{"compound": "Cu2Si2Sr(102) surface", "space_group": "I4/mmm", "method": "DFT (PBEsol)", "work function φ [eV]": 3.26}
{"compound": "AlGe2Si3Zr3(131) surface", "space_group": "Cmcm", "method": "DFT (r2SCAN)", "work function φ [eV]": 4.46}
{"compound": "dihafnium nitride(101) surface", "space_group": "I4_1/amd", "method": "DFT (r2SCAN)", "work function φ [eV]": 3.27}
{"compound": "ordered RhIn0.5Ga0.5(210) surface", "space_group": "Fm-3m", "method": "DFT (r2SCAN)", "work function φ [eV]": 4.45}
{"compound": "Ga7Pt2Ru4(112) surface", "space_group": "I4/mmm", "method": "DFT (r2SCAN)", "work function φ [eV]": 4.80}
{"compound": "B2FeRh5Sm2(311) surface", "space_group": "P4/mbm", "method": "DFT (r2SCAN)", "work function φ [eV]": 3.49}
{"compound": "AsHf4N4Te(0001) surface", "space_group": "P-6m2", "method": "DFT (r2SCAN)", "work function φ [eV]": 5.45}
{"compound": "Pt2PdSi", "space_group": "Cmcm", "system": "(130) surface", "method": "DFT (r2SCAN)", "work function φ [eV]": 5.17}